DFT results

rhombohedral La6Al7 in No. 166, (10-11) surface, 5.0 Å slab by r2SCAN+rVV10 -> surface energy per unit area 1.12 J m⁻²